Hf₂Os₃Si (space group P6₃/mmc) by DFT (r2SCAN) -> E_form -0.55 eV per atom